crystal & space group & case & method & result \\
\hline
Fe4As5Te3 & No. 1 & - & r2SCAN & shear modulus 97 GPa; Young's modulus 227 GPa \\
GaAl3N4 & No. 156 & Cu interstitial & the study of a defect (r2SCAN, against HSE06's band edges) & defect's formation energy in mid-gap, under the growth that favours it 4.78 eV; mid-gap cost of interstitial Cu from its element 4.74 eV \\